DFT results

Ba4Fe2WMoO12 (space group C2)
functional: r²SCAN+U
average volume per atom: 14 Å3/atom